DFT results

Calculations on a substitutional Co impurity at the Rh site (site 4 of 4) in Rh9W2Zn (space group P4/mmm, no. 123) (11.1% Co substitution) with PBEsol yield a density of states within about 0.4 eV of the Fermi level of 0.842 states/eV per atom.

With r2SCAN, we obtain for a neutral vanadium-on-Ru antisite in AlRuTaV (space group F-43m, no. 216) (calculated in a cell of 32 atoms) (remark: doubtful) a theoretical gap between filled and empty levels of 0.109 eV.

Calculations on the (001) surface plane of BCa2ClN2 (space group Pnma, no. 62) (t_film = 13.4 Å) with PBEsol yield an ionization energy of 2.93 eV.

With HSE06, we obtain for NiRh4Sb3Sr2 (space group C222, no. 21) a density of states within about 0.4 eV of the Fermi level of 0.470 states/eV per atom, a spin polarisation near the Fermi level of -5.07 % and a largest spin moment on one atom of 0.985 μB.